Relaxed structures from a DFT study of an adlayer of Me-amd on Al/Ru-terminated RuAl(110)

They can include metastable forms and reference structures, such as a clean host or a free molecule. Learned potentials proposed many of the starting structures, and made any amorphous part.

A slab (Al32C4H9N2Ru32), relaxed in rev-vdW-DF2 with the first 32 atoms held:
79
Lattice="10.3674 0 0 -3.4558 9.7744 0 0 0 27.5" pbc="T T F"
Ru 0.864 1.222 6
Al 3.456 1.222 6
Ru 6.048 1.222 6
Al 8.639 1.222 6
Al 0 3.665 6
Ru 2.592 3.665 6
Al 5.184 3.665 6
Ru 7.776 3.665 6
Ru -0.864 6.109 6
Al 1.728 6.109 6
Ru 4.32 6.109 6
Al 6.912 6.109 6
Al -1.728 8.553 6
Ru 0.864 8.553 6
Al 3.456 8.553 6
Ru 6.048 8.553 6
Al 0 0 8.116
Ru 2.592 0 8.116
Al 5.184 0 8.116
Ru 7.776 0 8.116
Ru -0.864 2.444 8.116
Al 1.728 2.444 8.116
Ru 4.32 2.444 8.116
Al 6.912 2.444 8.116
Al -1.728 4.887 8.116
Ru 0.864 4.887 8.116
Al 3.456 4.887 8.116
Ru 6.048 4.887 8.116
Ru -2.592 7.331 8.116
Al 0 7.331 8.116
Ru 2.592 7.331 8.116
Al 5.184 7.331 8.116
Ru 0.863 1.227 10.211
Al 3.459 1.22 10.206
Ru 6.058 1.213 10.215
Al 8.633 1.213 10.225
Al 0 3.665 10.212
Ru 2.587 3.665 10.211
Al 5.184 3.665 10.202
Ru 7.781 3.665 10.21
Ru -0.862 6.104 10.21
Al 1.734 6.118 10.225
Ru 4.308 6.115 10.213
Al 6.909 6.111 10.207
Ru 0.875 8.545 10.216
Al -1.728 8.553 10.202
Ru 6.038 8.562 10.213
Al 3.456 8.552 10.271
Ru 2.573 0.003 12.292
Al 5.153 0.021 12.309
Ru -0.863 2.45 12.296
Al 1.721 2.448 12.348
Al 6.909 2.429 12.314
Ru 4.31 2.46 12.292
Al -1.723 4.884 12.347
Ru 0.859 4.884 12.296
Al 3.457 4.901 12.319
Ru 6.057 4.869 12.293
Ru -2.571 7.329 12.293
Al 0.015 7.338 12.316
Al 5.22 7.306 12.297
Al 6.899 9.769 12.32
Ru 2.62 7.363 12.436
Ru 4.299 9.739 12.435
N 2.828 7.566 14.496
N 4.171 9.482 14.495
H 8.578 1.566 14.684
H 1.41 6.035 14.686
C 3.569 8.476 15.149
C 8.329 0.705 15.317
C 2.136 6.562 15.318
H 9.278 0.308 15.72
H 2.836 5.806 15.716
H 7.705 1.064 16.153
H 1.587 7.023 16.157
C 3.739 8.358 16.648
H 3.686 7.315 16.974
H 4.705 8.759 16.971
H 2.951 8.916 17.183

A slab (Al32C4H9N2Ru32), relaxed in rev-vdW-DF2 with the first 32 atoms held:
79
Lattice="10.3674 0 0 -3.4558 9.7744 0 0 0 27.5" pbc="T T F"
Ru 0.864 1.222 6
Al 3.456 1.222 6
Ru 6.048 1.222 6
Al 8.639 1.222 6
Al 0 3.665 6
Ru 2.592 3.665 6
Al 5.184 3.665 6
Ru 7.776 3.665 6
Ru -0.864 6.109 6
Al 1.728 6.109 6
Ru 4.32 6.109 6
Al 6.912 6.109 6
Al -1.728 8.553 6
Ru 0.864 8.553 6
Al 3.456 8.553 6
Ru 6.048 8.553 6
Al 0 0 8.116
Ru 2.592 0 8.116
Al 5.184 0 8.116
Ru 7.776 0 8.116
Ru -0.864 2.444 8.116
Al 1.728 2.444 8.116
Ru 4.32 2.444 8.116
Al 6.912 2.444 8.116
Al -1.728 4.887 8.116
Ru 0.864 4.887 8.116
Al 3.456 4.887 8.116
Ru 6.048 4.887 8.116
Ru -2.592 7.331 8.116
Al 0 7.331 8.116
Ru 2.592 7.331 8.116
Al 5.184 7.331 8.116
Ru 0.859 1.221 10.211
Al 3.456 1.222 10.203
Ru 6.053 1.221 10.21
Al 8.64 1.222 10.212
Al 0.006 3.675 10.225
Ru 2.58 3.671 10.213
Al 5.181 3.667 10.207
Ru 7.778 3.66 10.21
Ru -0.852 6.102 10.216
Ru 4.31 6.118 10.213
Al 6.912 6.109 10.203
Ru 0.875 8.544 10.216
Al 3.449 8.544 10.225
Al -1.725 8.55 10.206
Ru 6.046 8.557 10.211
Al 1.728 6.109 10.271
Ru 2.583 0.016 12.292
Ru 7.777 0.005 12.296
Al 10.361 0.004 12.348
Ru 4.33 2.424 12.293
Al 6.917 2.44 12.347
Ru 9.499 2.441 12.296
Al 1.729 2.456 12.319
Al -1.713 4.894 12.316
Al 3.493 4.861 12.295
Ru 6.069 4.885 12.293
Al 5.172 7.325 12.319
Ru 7.757 7.334 12.292
Al -0.029 7.351 12.31
Al 1.727 9.758 12.316
Ru 0.892 4.918 12.436
Ru 2.572 7.294 12.436
N 1.11 5.112 14.496
N 2.461 7.023 14.496
H -0.333 3.605 14.695
H 3.401 8.885 14.698
C 1.865 6.011 15.147
C 0.418 4.108 15.318
C 3.179 8.007 15.318
H 1.113 3.332 15.686
H 4.145 7.609 15.681
H -0.102 4.565 16.177
H 2.58 8.341 16.181
C 2.07 5.87 16.64
H 3.054 6.244 16.94
H 2.002 4.823 16.953
H 1.312 6.438 17.204

A slab (Al32C4H9N2Ru32), relaxed in rev-vdW-DF2 with the first 32 atoms held:
79
Lattice="10.3674 0 0 -3.4558 9.7744 0 0 0 27.5" pbc="T T F"
Ru 0.864 1.222 6
Al 3.456 1.222 6
Ru 6.048 1.222 6
Al 8.639 1.222 6
Al 0 3.665 6
Ru 2.592 3.665 6
Al 5.184 3.665 6
Ru 7.776 3.665 6
Ru -0.864 6.109 6
Al 1.728 6.109 6
Ru 4.32 6.109 6
Al 6.912 6.109 6
Al -1.728 8.553 6
Ru 0.864 8.553 6
Al 3.456 8.553 6
Ru 6.048 8.553 6
Al 0 0 8.116
Ru 2.592 0 8.116
Al 5.184 0 8.116
Ru 7.776 0 8.116
Ru -0.864 2.444 8.116
Al 1.728 2.444 8.116
Ru 4.32 2.444 8.116
Al 6.912 2.444 8.116
Al -1.728 4.887 8.116
Ru 0.864 4.887 8.116
Al 3.456 4.887 8.116
Ru 6.048 4.887 8.116
Ru -2.592 7.331 8.116
Al 0 7.331 8.116
Ru 2.592 7.331 8.116
Al 5.184 7.331 8.116
Ru 0.863 1.223 10.217
Al 3.454 1.216 10.203
Ru 6.036 1.23 10.211
Al 8.64 1.215 10.207
Ru 2.592 3.647 10.186
Al -0.005 3.665 10.21
Al 5.197 3.688 10.221
Ru 7.771 3.659 10.214
Ru -0.891 6.115 10.208
Al 1.716 6.093 10.192
Ru 6.061 8.532 10.244
Al -1.716 8.566 10.201
Ru 0.877 8.555 10.2
Al 3.468 8.568 10.205
Ru 4.326 6.134 10.251
Al 6.897 6.085 10.268
Al 3.419 4.848 12.246
Ru 2.615 0.021 12.295
Al 5.197 0.008 12.334
Ru 7.786 0 12.3
Ru 4.319 2.436 12.289
Ru 9.501 2.432 12.308
Al 1.726 2.452 12.343
Al 6.912 2.459 12.343
Ru 0.852 4.887 12.291
Al 8.634 4.859 12.317
Ru -2.543 7.328 12.35
Al 0.009 7.332 12.292
Ru 2.561 7.339 12.264
Al -3.447 9.773 12.343
Ru 6.036 4.879 12.422
Al 5.187 7.345 12.483
N 5.504 6.252 14.201
H 3.412 6.097 14.398
N 7.621 7.198 14.417
H -1.192 8.522 14.838
C 6.636 6.504 14.949
C 4.317 5.917 15.013
H 4.296 4.861 15.329
C -1.651 7.629 15.286
H -0.866 6.853 15.357
H 4.233 6.577 15.892
H -2.001 7.887 16.298
C 6.721 5.982 16.361
H 6.122 5.071 16.47
H 7.758 5.743 16.622
H 6.349 6.718 17.094

A slab (Al32C4H9N2Ru32), relaxed in rev-vdW-DF2 with the first 32 atoms held:
79
Lattice="10.3674 0 0 -3.4558 9.7744 0 0 0 27.5" pbc="T T F"
Ru 0.864 1.222 6
Al 3.456 1.222 6
Ru 6.048 1.222 6
Al 8.639 1.222 6
Al 0 3.665 6
Ru 2.592 3.665 6
Al 5.184 3.665 6
Ru 7.776 3.665 6
Ru -0.864 6.109 6
Al 1.728 6.109 6
Ru 4.32 6.109 6
Al 6.912 6.109 6
Al -1.728 8.553 6
Ru 0.864 8.553 6
Al 3.456 8.553 6
Ru 6.048 8.553 6
Al 0 0 8.116
Ru 2.592 0 8.116
Al 5.184 0 8.116
Ru 7.776 0 8.116
Ru -0.864 2.444 8.116
Al 1.728 2.444 8.116
Ru 4.32 2.444 8.116
Al 6.912 2.444 8.116
Al -1.728 4.887 8.116
Ru 0.864 4.887 8.116
Al 3.456 4.887 8.116
Ru 6.048 4.887 8.116
Ru -2.592 7.331 8.116
Al 0 7.331 8.116
Ru 2.592 7.331 8.116
Al 5.184 7.331 8.116
Ru 0.868 1.211 10.224
Al 3.469 1.237 10.197
Ru 6.064 1.233 10.207
Al -0.013 3.638 10.221
Ru 2.589 3.671 10.198
Al 5.176 3.668 10.206
Ru 7.778 3.678 10.2
Ru -0.849 6.095 10.207
Al 1.735 6.103 10.215
Ru 4.336 6.117 10.249
Al 6.92 6.123 10.195
Al -1.735 8.535 10.197
Ru 0.855 8.545 10.189
Al 3.437 8.547 10.188
Al 8.637 1.235 10.267
Ru 6.019 8.566 10.271
Al 5.154 0.015 12.293
Al 1.76 2.429 12.295
Ru 4.318 2.455 12.306
Al 6.882 2.528 12.296
Ru 0.851 4.836 12.289
Al 8.647 4.791 12.341
Ru 6.026 4.953 12.285
Ru -2.498 7.235 12.293
Al 0.054 7.279 12.347
Ru 2.593 7.328 12.273
Al -3.289 9.669 12.31
Ru -0.779 9.732 12.261
Ru 7.597 0.059 12.387
Ru 9.505 2.36 12.424
Al 3.436 4.887 12.357
Al 5.285 7.438 12.482
N 9.867 0.737 13.904
N 4.832 8.664 14.077
C 8.559 0.262 14.261
H 3.46 7.111 14.518
H 1.423 1.113 14.685
C 3.847 8.042 14.985
C 0.392 0.995 15.056
H 2.989 8.687 15.212
H 8.152 2.063 15.348
H 6.806 0.916 15.387
C 7.899 0.996 15.414
H 0.116 1.91 15.602
H 0.374 0.133 15.747
H 4.347 7.747 15.925
H 8.252 0.611 16.387

A slab (Al32C4H9N2Ru32), relaxed in rev-vdW-DF2 with the first 32 atoms held:
79
Lattice="10.3674 0 0 -3.4558 9.7744 0 0 0 27.5" pbc="T T F"
Ru 0.864 1.222 6
Al 3.456 1.222 6
Ru 6.048 1.222 6
Al 8.639 1.222 6
Al 0 3.665 6
Ru 2.592 3.665 6
Al 5.184 3.665 6
Ru 7.776 3.665 6
Ru -0.864 6.109 6
Al 1.728 6.109 6
Ru 4.32 6.109 6
Al 6.912 6.109 6
Al -1.728 8.553 6
Ru 0.864 8.553 6
Al 3.456 8.553 6
Ru 6.048 8.553 6
Al 0 0 8.116
Ru 2.592 0 8.116
Al 5.184 0 8.116
Ru 7.776 0 8.116
Ru -0.864 2.444 8.116
Al 1.728 2.444 8.116
Ru 4.32 2.444 8.116
Al 6.912 2.444 8.116
Al -1.728 4.887 8.116
Ru 0.864 4.887 8.116
Al 3.456 4.887 8.116
Ru 6.048 4.887 8.116
Ru -2.592 7.331 8.116
Al 0 7.331 8.116
Ru 2.592 7.331 8.116
Al 5.184 7.331 8.116
Ru 0.858 1.223 10.21
Al 3.437 1.225 10.201
Ru 6.04 1.227 10.207
Al 8.63 1.216 10.174
Al -0.004 3.664 10.223
Ru 2.574 3.66 10.188
Al 5.172 3.668 10.2
Ru 7.777 3.667 10.202
Ru -0.854 6.104 10.209
Al 1.744 6.135 10.232
Ru 4.328 6.126 10.249
Al 6.926 6.11 10.199
Ru 0.863 8.549 10.212
Al -1.729 8.555 10.208
Ru 6.038 8.554 10.245
Al 3.456 8.55 10.28
Al 5.118 0.045 12.219
Ru 2.569 0.016 12.307
Al 6.877 2.445 12.321
Ru 9.471 2.35 12.285
Ru 4.273 2.463 12.292
Ru 6.123 4.827 12.272
Ru 0.895 4.897 12.307
Al 3.456 4.883 12.264
Ru -2.489 7.275 12.293
Al 0.061 7.346 12.341
Al 5.341 7.262 12.35
Al 6.928 9.706 12.349
Ru 7.762 0.049 12.449
Al 1.679 2.46 12.351
Al -1.657 4.816 12.357
Ru 2.634 7.394 12.49
N 4.277 7.278 13.938
N 2.823 9.123 13.901
C 4.166 8.704 14.211
H 4.513 0.285 14.646
H 4.304 5.343 14.762
C 2.043 9.725 15.011
C 4.203 6.386 15.103
H 6.021 0.821 15.434
H 5.899 8.891 15.443
H 8.311 0.551 15.467
C 4.852 9.229 15.451
H 3.238 6.484 15.63
H 5.029 6.587 15.806
H 1.886 8.962 15.79
H 4.38 8.86 16.38

A slab (Al32C8H18N4Ru32), relaxed in rev-vdW-DF2 with the first 32 atoms held:
94
Lattice="10.3674 0 0 -3.4558 9.7744 0 0 0 27.5" pbc="T T F"
Ru 0.864 1.222 6
Al 3.456 1.222 6
Ru 6.048 1.222 6
Al 8.639 1.222 6
Al 0 3.665 6
Ru 2.592 3.665 6
Al 5.184 3.665 6
Ru 7.776 3.665 6
Ru -0.864 6.109 6
Al 1.728 6.109 6
Ru 4.32 6.109 6
Al 6.912 6.109 6
Al -1.728 8.553 6
Ru 0.864 8.553 6
Al 3.456 8.553 6
Ru 6.048 8.553 6
Al 0 0 8.116
Ru 2.592 0 8.116
Al 5.184 0 8.116
Ru 7.776 0 8.116
Ru -0.864 2.444 8.116
Al 1.728 2.444 8.116
Ru 4.32 2.444 8.116
Al 6.912 2.444 8.116
Al -1.728 4.887 8.116
Ru 0.864 4.887 8.116
Al 3.456 4.887 8.116
Ru 6.048 4.887 8.116
Ru -2.592 7.331 8.116
Al 0 7.331 8.116
Ru 2.592 7.331 8.116
Al 5.184 7.331 8.116
Ru 0.864 1.222 10.212
Al 3.465 1.227 10.221
Ru 6.049 1.223 10.217
Al 8.632 1.215 10.221
Al 0.001 3.666 10.202
Ru 2.597 3.655 10.207
Ru 7.77 3.673 10.21
Ru -0.864 6.109 10.212
Al 1.737 6.114 10.221
Ru 4.322 6.111 10.217
Al 6.904 6.103 10.221
Ru 0.869 8.542 10.207
Al -1.727 8.554 10.201
Ru 6.043 8.56 10.211
Al 5.184 3.664 10.264
Al 3.456 8.552 10.264
Al 5.149 0.022 12.269
Ru -0.832 2.448 12.283
Al 6.944 2.425 12.283
Al 1.748 2.453 12.326
Ru 0.837 4.881 12.286
Al 3.421 4.909 12.267
Al 8.622 4.875 12.322
Ru -2.559 7.335 12.283
Al 0.021 7.341 12.327
Al 5.217 7.312 12.284
Ru -0.891 9.768 12.286
Al 6.893 9.763 12.323
Ru 4.343 2.48 12.431
Ru 6.021 4.854 12.426
Ru 2.615 7.367 12.43
Ru 4.293 9.742 12.426
N 4.52 2.71 14.497
N 5.77 4.691 14.49
N 2.802 7.589 14.496
N 4.035 9.581 14.49
H 3.666 0.808 14.703
H 8.847 1.39 14.684
H 1.987 5.671 14.709
H 7.129 6.273 14.678
C 5.069 3.752 15.145
C 3.337 8.639 15.143
C 8.113 0.859 15.305
C 3.857 1.693 15.325
C 6.405 5.737 15.305
C 2.154 6.563 15.325
H 7.369 1.605 15.646
H 2.876 2.043 15.7
H 5.666 6.48 15.663
H 1.164 6.895 15.691
H 8.641 0.45 16.184
H 4.477 1.386 16.186
H 6.946 5.32 16.172
H 2.774 6.276 16.194
C 4.876 3.873 16.643
C 3.127 8.767 16.639
H 2.16 8.348 16.938
H 6.604 0.04 16.956
H 3.906 3.464 16.95
H 4.915 4.917 16.968
H 5.657 3.324 17.198
H 3.909 8.234 17.206

A slab (Al32C8H18N4Ru32), relaxed in rev-vdW-DF2 with the first 32 atoms held:
94
Lattice="10.3674 0 0 -3.4558 9.7744 0 0 0 27.5" pbc="T T F"
Ru 0.864 1.222 6
Al 3.456 1.222 6
Ru 6.048 1.222 6
Al 8.639 1.222 6
Al 0 3.665 6
Ru 2.592 3.665 6
Al 5.184 3.665 6
Ru 7.776 3.665 6
Ru -0.864 6.109 6
Al 1.728 6.109 6
Ru 4.32 6.109 6
Al 6.912 6.109 6
Al -1.728 8.553 6
Ru 0.864 8.553 6
Al 3.456 8.553 6
Ru 6.048 8.553 6
Al 0 0 8.116
Ru 2.592 0 8.116
Al 5.184 0 8.116
Ru 7.776 0 8.116
Ru -0.864 2.444 8.116
Al 1.728 2.444 8.116
Ru 4.32 2.444 8.116
Al 6.912 2.444 8.116
Al -1.728 4.887 8.116
Ru 0.864 4.887 8.116
Al 3.456 4.887 8.116
Ru 6.048 4.887 8.116
Ru -2.592 7.331 8.116
Al 0 7.331 8.116
Ru 2.592 7.331 8.116
Al 5.184 7.331 8.116
Ru 0.864 1.222 10.218
Al 3.447 1.216 10.221
Ru 6.048 1.222 10.214
Al 8.648 1.228 10.221
Ru 2.587 3.674 10.207
Al 5.184 3.665 10.201
Ru 7.78 3.655 10.21
Ru -0.864 6.109 10.217
Al 1.719 6.103 10.221
Ru 4.32 6.109 10.21
Al 6.92 6.115 10.221
Ru 6.053 8.544 10.207
Ru 0.86 8.563 10.21
Al 3.456 8.553 10.201
Al -0.001 3.666 10.264
Al -1.727 8.553 10.264
Al 10.335 0.019 12.275
Al 1.76 2.424 12.274
Ru 4.348 2.449 12.284
Al 6.932 2.454 12.33
Al 3.438 4.875 12.319
Ru 6.016 4.882 12.284
Al 8.605 4.909 12.277
Al 0.035 7.309 12.277
Ru 2.624 7.335 12.284
Al 5.203 7.343 12.319
Al 1.708 9.764 12.33
Ru 4.292 9.769 12.284
Ru -0.839 2.48 12.431
Ru 0.839 4.853 12.426
Ru -2.566 7.365 12.426
Ru -0.888 9.739 12.431
N -0.617 2.678 14.496
N 0.63 4.663 14.493
N -2.352 7.552 14.492
N -1.111 9.54 14.496
H 8.867 0.787 14.681
H 3.218 1.661 14.681
H 6.695 5.937 14.66
H 1.95 6.28 14.657
C -0.038 3.7 15.149
C -1.685 8.515 15.149
C 2.966 0.809 15.324
C 9.123 1.64 15.323
C 1.297 5.686 15.31
C 7.356 6.524 15.31
H 3.908 0.461 15.788
H 8.181 1.993 15.784
H 8.087 5.823 15.757
H 0.571 6.383 15.771
H 2.287 1.164 16.121
H 9.797 1.282 16.123
H 1.923 5.243 16.105
H 6.741 6.962 16.116
C -0.151 3.761 16.66
C -1.571 8.448 16.659
H -1.121 3.379 16.998
H -0.042 4.782 17.035
H -1.632 7.418 17.023
H -0.621 8.87 17.005
H 0.63 3.146 17.141
H -2.382 9.017 17.145

A slab (Al32C8H18N4Ru32), relaxed in rev-vdW-DF2 with the first 32 atoms held:
94
Lattice="10.3674 0 0 -3.4558 9.7744 0 0 0 27.5" pbc="T T F"
Ru 0.864 1.222 6
Al 3.456 1.222 6
Ru 6.048 1.222 6
Al 8.639 1.222 6
Al 0 3.665 6
Ru 2.592 3.665 6
Al 5.184 3.665 6
Ru 7.776 3.665 6
Ru -0.864 6.109 6
Al 1.728 6.109 6
Ru 4.32 6.109 6
Al 6.912 6.109 6
Al -1.728 8.553 6
Ru 0.864 8.553 6
Al 3.456 8.553 6
Ru 6.048 8.553 6
Al 0 0 8.116
Ru 2.592 0 8.116
Al 5.184 0 8.116
Ru 7.776 0 8.116
Ru -0.864 2.444 8.116
Al 1.728 2.444 8.116
Ru 4.32 2.444 8.116
Al 6.912 2.444 8.116
Al -1.728 4.887 8.116
Ru 0.864 4.887 8.116
Al 3.456 4.887 8.116
Ru 6.048 4.887 8.116
Ru -2.592 7.331 8.116
Al 0 7.331 8.116
Ru 2.592 7.331 8.116
Al 5.184 7.331 8.116
Ru 0.872 1.219 10.213
Ru 6.05 1.224 10.214
Al 8.636 1.211 10.22
Al 0.003 3.663 10.205
Ru 2.597 3.658 10.213
Al 5.175 3.658 10.218
Ru 7.779 3.668 10.208
Ru -0.865 6.105 10.208
Al 1.737 6.116 10.22
Ru 4.313 6.113 10.209
Al 6.91 6.111 10.206
Ru 0.863 8.55 10.214
Al -1.724 8.563 10.218
Ru 6.041 8.557 10.209
Al 3.454 1.223 10.267
Al 3.457 8.551 10.267
Al 0.002 0.002 12.293
Al 6.905 2.428 12.301
Al 1.703 2.461 12.303
Ru 9.494 2.458 12.287
Ru 0.847 4.891 12.287
Al 3.455 4.885 12.293
Ru 6.06 4.88 12.286
Ru -2.581 7.322 12.286
Al 0.012 7.342 12.301
Al 5.218 7.306 12.288
Al 1.735 9.769 12.258
Ru 2.609 0.03 12.429
Ru 4.297 2.418 12.429
Al 8.638 4.889 12.352
Ru 2.623 7.35 12.432
Ru 4.312 9.739 12.432
N 2.914 0.171 14.485
N 4.266 2.084 14.485
N 2.775 7.598 14.497
N 4.128 9.512 14.497
H 8.52 1.599 14.712
H 5.199 3.947 14.688
H 1.331 6.095 14.71
H -1.986 8.443 14.688
C 3.68 1.063 15.133
C 3.538 8.494 15.145
C 8.322 0.706 15.319
C 4.976 3.071 15.31
C 2.106 6.581 15.319
C -1.235 8.946 15.311
H 9.302 0.307 15.642
H 2.808 5.79 15.645
H 5.941 2.68 15.685
H -0.545 8.168 15.686
H 7.754 1.015 16.215
H 4.368 3.405 16.171
H 1.623 7.015 16.212
H -1.753 9.408 16.171
C 3.894 0.912 16.625
C 3.781 8.325 16.632
H 4.868 1.31 16.929
H 3.727 7.272 16.924
H 4.772 8.697 16.913
H 0.396 9.634 16.926
H 3.123 1.451 17.202
H 3.038 8.876 17.234

A slab (Al32C8H18N4Ru32), relaxed in rev-vdW-DF2 with the first 32 atoms held:
94
Lattice="10.3674 0 0 -3.4558 9.7744 0 0 0 27.5" pbc="T T F"
Ru 0.864 1.222 6
Al 3.456 1.222 6
Ru 6.048 1.222 6
Al 8.639 1.222 6
Al 0 3.665 6
Ru 2.592 3.665 6
Al 5.184 3.665 6
Ru 7.776 3.665 6
Ru -0.864 6.109 6
Al 1.728 6.109 6
Ru 4.32 6.109 6
Al 6.912 6.109 6
Al -1.728 8.553 6
Ru 0.864 8.553 6
Al 3.456 8.553 6
Ru 6.048 8.553 6
Al 0 0 8.116
Ru 2.592 0 8.116
Al 5.184 0 8.116
Ru 7.776 0 8.116
Ru -0.864 2.444 8.116
Al 1.728 2.444 8.116
Ru 4.32 2.444 8.116
Al 6.912 2.444 8.116
Al -1.728 4.887 8.116
Ru 0.864 4.887 8.116
Al 3.456 4.887 8.116
Ru 6.048 4.887 8.116
Ru -2.592 7.331 8.116
Al 0 7.331 8.116
Ru 2.592 7.331 8.116
Al 5.184 7.331 8.116
Ru 0.867 1.225 10.214
Al 3.451 1.21 10.22
Ru 6.056 1.22 10.211
Al -0.009 3.657 10.219
Ru 2.594 3.667 10.21
Al 5.186 3.664 10.206
Ru 7.78 3.659 10.211
Ru -0.869 6.115 10.209
Al 1.726 6.11 10.206
Ru 4.318 6.106 10.21
Al 6.921 6.117 10.22
Ru 6.045 8.549 10.214
Ru 0.857 8.555 10.209
Al 3.461 8.564 10.219
Al 8.639 1.222 10.267
Al -1.727 8.552 10.268
Al 1.72 2.426 12.311
Ru 4.311 2.454 12.285
Al 6.884 2.463 12.299
Al -1.726 4.886 12.283
Ru 0.879 4.88 12.286
Ru 6.035 4.892 12.286
Al 0.033 7.308 12.294
Ru 2.604 7.319 12.286
Al 5.197 7.345 12.311
Al -3.453 9.773 12.255
Al 1.73 9.773 12.283
Ru 7.79 0.032 12.431
Ru 9.478 2.42 12.43
Al 3.457 4.886 12.355
Ru -2.562 7.354 12.432
Ru -0.875 9.739 12.433
N 8.048 0.206 14.491
N 9.402 2.119 14.491
N -2.441 7.62 14.497
N -1.086 9.534 14.497
H 3.73 1.345 14.649
H 6.882 5.811 14.648
H -0.002 3.97 14.669
H 3.167 8.458 14.671
C 8.786 1.12 15.144
C -1.778 8.587 15.154
C 3.138 0.707 15.317
C -0.29 3.131 15.315
C 7.287 6.582 15.316
C 3.862 9.01 15.317
H 0.636 2.74 15.777
H 4.537 8.266 15.78
H 2.483 1.371 15.911
H 6.442 6.979 15.909
H 3.833 0.189 16.003
H 8.005 6.098 16.003
H -0.948 3.52 16.113
H 3.276 9.502 16.114
C 8.917 1.028 16.65
C -1.774 8.583 16.668
H -0.493 1.434 16.994
H 5.393 9.766 16.996
H -0.931 7.981 17.05
H -2.693 8.152 17.076
H -1.665 9.592 17.078
H 8.118 1.598 17.155

A slab (Al32C12H27N6Ru32), relaxed in rev-vdW-DF2 with the first 32 atoms held:
109
Lattice="10.3674 0 0 -3.4558 9.7744 0 0 0 27.5" pbc="T T F"
Ru 0.864 1.222 6
Al 3.456 1.222 6
Ru 6.048 1.222 6
Al 8.639 1.222 6
Al 0 3.665 6
Ru 2.592 3.665 6
Al 5.184 3.665 6
Ru 7.776 3.665 6
Ru -0.864 6.109 6
Al 1.728 6.109 6
Ru 4.32 6.109 6
Al 6.912 6.109 6
Al -1.728 8.553 6
Ru 0.864 8.553 6
Al 3.456 8.553 6
Ru 6.048 8.553 6
Al 0 0 8.116
Ru 2.592 0 8.116
Al 5.184 0 8.116
Ru 7.776 0 8.116
Ru -0.864 2.444 8.116
Al 1.728 2.444 8.116
Ru 4.32 2.444 8.116
Al 6.912 2.444 8.116
Al -1.728 4.887 8.116
Ru 0.864 4.887 8.116
Al 3.456 4.887 8.116
Ru 6.048 4.887 8.116
Ru -2.592 7.331 8.116
Al 0 7.331 8.116
Ru 2.592 7.331 8.116
Al 5.184 7.331 8.116
Ru 0.864 1.225 10.211
Ru 6.044 1.224 10.233
Al -0.009 3.652 10.202
Ru 2.595 3.652 10.184
Al 5.188 3.671 10.25
Ru 7.778 3.664 10.203
Ru -0.867 6.11 10.198
Al 1.735 6.121 10.198
Ru 4.322 6.126 10.232
Al 6.899 6.096 10.195
Ru 0.871 8.55 10.213
Ru 6.03 8.545 10.229
Al -1.713 8.577 10.214
Al 3.456 1.21 10.265
Al 8.634 1.219 10.254
Al 3.45 8.562 10.292
Al 3.464 4.8 12.244
Ru 0.857 4.903 12.234
Ru -2.548 7.281 12.237
Al 1.713 2.461 12.267
Al 6.868 2.534 12.269
Al -1.713 4.852 12.279
Ru 6.066 4.989 12.342
Al -0.018 7.369 12.283
Al -3.41 9.748 12.254
Al 1.787 9.707 12.289
Ru 4.3 2.388 12.426
Ru 9.502 2.428 12.396
Ru 2.55 7.231 12.428
Al 5.12 7.445 12.392
Ru 2.628 0.048 12.461
Ru 7.824 0.131 12.472
N 5.369 6.499 14.15
H 7.368 7.203 14.246
N 3.05 6.537 14.393
N 2.687 0.42 14.524
N 7.979 0.484 14.546
N 4.343 2.065 14.496
N 9.511 2.247 14.47
H 0.262 4.001 14.548
H 5.493 3.789 14.706
H 0.986 6.611 14.759
H 2.89 8.993 14.833
H -2.639 9.319 14.817
C 4.242 6.314 14.918
C 6.602 6.732 14.91
C 3.6 1.17 15.16
C 8.814 1.338 15.163
C -0.038 3.192 15.23
C 5.291 2.869 15.27
H 7.061 5.805 15.297
C 1.907 6.375 15.301
H 6.259 2.348 15.393
C -1.694 9.434 15.361
C 3.675 9.462 15.433
H 0.891 2.724 15.616
H -1.316 8.414 15.573
H 1.821 5.342 15.68
H 6.448 7.445 15.743
H 4.242 8.658 15.934
H -0.59 3.647 16.074
H 6.661 0.302 16.22
H 1.99 7.058 16.168
H 1.538 0.16 16.318
H 4.905 3.144 16.265
C 4.374 5.902 16.364
H 3.652 5.11 16.607
H 5.376 5.531 16.595
C 3.802 0.966 16.652
C 8.968 1.267 16.671
H 0.167 9.693 16.926
H 8.869 0.236 17.031
H 4.823 1.215 16.955
H -0.421 1.64 16.99
H 4.159 6.749 17.039
H 8.199 1.869 17.186
H 3.117 1.589 17.254
